DFT results

When the (11-20) surface plane of ZnCa [R-3m, no. 166] (8.7 Å thick) is calculated with HSEsol, the computed Eg is 0.00 eV.

We ran r²SCAN on GaIn3Sb3As [Pm] and found that its atomic volume is 31.9 Å3/atom.